Simulation summary

formula & space group & method & result \\
\hline
VCoAl & Cmcm, orthorhombic & r²SCAN & unscreened plasma energy of free electrons 3.17 eV; least unscreened plasma energy over polarisations 1.59 eV; lowest plasmon 19.21 eV; plasmonic quality −ε1/ε2 at 633 nm 0.04; sunlight absorbed by an opaque piece 42 %; daylight through a 10 nm film 23 % \\
Pd$_{3}$Al$_{2}$ & I4/mmm, tetragonal & r²SCAN & mean Bader basin volume (Pd) 19.8 Å³; mean Bader basin volume (Al) 6.0 Å³ \\